Computed values

GFN1-xTB (tight binding) run on In5BN6 [P31m] finished: elastic stiffness c44 = 34.06 GPa, Poisson's ratio (Voigt–Reuss–Hill average) = 0.317, aggregate compressional wave velocity V_P = 4.994 km/s, transverse sound velocity v_t of the polycrystalline aggregate = 2.584 km/s, elastic-constant Debye temperature T_D = 349.3 K
SevenNet-l3i5 (machine-learned potential) run on Pt2BC2 [I4/mmm] finished: elastic stiffness c44 = 0.71 GPa
PET-MAD-S 1.6+D3(BJ) (machine-learned potential) run on ordered InSe0.75S0.25 [P3m1], P3m1-type order, 0% pairs of dissimilar atoms finished: elastic stiffness c44 = 10.00 GPa, maximum phonon frequency at Γ (simulation cell) = 282.2 1/cm, energy difference ΔE with respect to the P3m1 arrangement having 17% dissimilar-atom pairs = -0.236 meV/atom
PET-OMat-S (machine-learned potential) run on ordered Hf1.5Zr0.5NbN3 [P3m1] finished: elastic stiffness c44 = 171.4 GPa, Poisson's ratio (Voigt–Reuss–Hill average) = 0.288, aggregate compressional wave velocity V_P = 6.247 km/s, transverse sound velocity v_t of the polycrystalline aggregate = 3.407 km/s, elastic-constant Debye temperature T_D = 500.6 K